Simulation summary

GAM predicts that the point defect V_Sn× (6-fold site) in CuSnZr (P31m) (27-atom cell, from the pure elements) (remark: doubtful: it includes the strain energy of another functional's geometry) has a formation enthalpy of 3.17 eV.